Simulation summary

## ordered Al0.5InGa0.5O3 (space group R3)
SevenNet-0 (machine-learned potential) results
elastic constant C44: 61.65 GPa
Poisson's ratio (Hill average): 0.328
longitudinal speed of sound in a polycrystal: 6.550 km/s
transverse speed of sound in a polycrystal: 3.315 km/s
elastic Debye temperature: 493.6 K

## MgLi6Zn (space group P4/mmm)
PET-OMAD-S (machine-learned potential) results
elastic constant C44: 17.67 GPa
Poisson's ratio (Hill average): 0.327
longitudinal speed of sound in a polycrystal: 4.550 km/s
transverse speed of sound in a polycrystal: 2.306 km/s
elastic Debye temperature: 294.6 K

## Mn2Ni4TlGa (space group R-3m)
MACE-MPA-0 (machine-learned potential) results
elastic constant C44: 43.71 GPa
Poisson's ratio (Hill average): 0.362
longitudinal speed of sound in a polycrystal: 4.318 km/s
transverse speed of sound in a polycrystal: 2.005 km/s
elastic Debye temperature: 282.6 K

## ordered Mg0.6Zn0.4O (space group R-3m)
SevenNet-l3i5+D3(BJ) (machine-learned potential) results
elastic constant C44: 75.87 GPa

## Ta3Mo3Si2C4 (space group P3m1)
PET-OMat-S (machine-learned potential) results
elastic constant C44: 173.9 GPa

## BiSbSe2Te (space group R3m)
PET-OMAD-S+D3(BJ) (machine-learned potential) results
elastic constant C44: 40.56 GPa
Poisson's ratio (Hill average): 0.289

## bct indium
r2SCAN meta-GGA results
elastic constant C44: 8.29 GPa
observed: C44 = 6.6 GPa (tetragonal)

## MnFe3N (space group P4/mmm)
MACE-MPA-0 (machine-learned potential) results
elastic constant C44: 99.94 GPa